DFT (r2SCAN) gives a Zn atom (bonded to 4 O; 3.16 Å from the defect) at an O vacancy (charge 0; the missing O was bonded to 2 In and 1 Ga; nearest metals Ga at 1.5 Å, In at 1.8 Å, In at 2.4 Å, Zn at 3.2 Å and Zn at 3.2 Å) in InGaZnO$_4$ (amorphous, quench rate = 3 K/ps) (remark: not checked against measurements; a learned potential made the glass; with the core hole its sign may differ) a Zn 1s binding energy shift in the initial-state approximation, relative to the Zn mean in the pristine film of -0.04 eV and a defect-induced initial-state shift in the Zn 1s binding energy of the same atom of -0.10 eV.